Calculated properties

orthorhombic In4PSb3 in No. 25, neutral Sb vacancy (site 2 of 2), 32-atom cell, chemical potentials of the pure elements | LAK (remark: doubtful: it includes the strain energy of another functional's geometry) | formation energy E_f 2.23 eV
(110) tetragonal SnSe2 surface in No. 122, slab thickness = 22.3 Å | r2SCAN meta-GGA | ionization energy 6.33 eV